{"formula": "LaRu2GeSi", "sg": "I4mm", "case": "(100) surface, 8.5 Å film", "xc": "r2SCAN+SOC", "density of states within about 0.2 eV of the Fermi level [states/eV per atom]": 0.766}
{"formula": "SnAg₅", "sg": "R32", "xc": "PET-MAD-S 1.6 (machine-learned potential)", "bulk modulus [GPa]": 85}
{"formula": "Ag2AlTe3", "sg": "Cc", "case": "neutral Al vacancy, 36-atom cell", "xc": "r2SCAN", "density of states within about 0.4 eV of the Fermi level [states/eV per atom]": 0.520}
{"formula": "Ru6Pt", "sg": "R-3m", "case": "(11-20) surface, 6.7 Å film", "xc": "HSE06", "density of states within about 0.2 eV of the Fermi level [states/eV per atom]": 0.785}